Calculated properties

At the HISS level, N on O's site with added H near the interface of amorphous HfO2 on amorphous In2O3 (5.5 Å into the amorphous In2O3 from interface 1) (remark: one site in one model; a metastable level in HSE06; the passivant doesn't stay bonded at the defect; its depth differs with its charge; the same calculation in HSE06 missed its lab check) shows an Et − Ev (+1/0), a-In2O3 of 1.86 eV.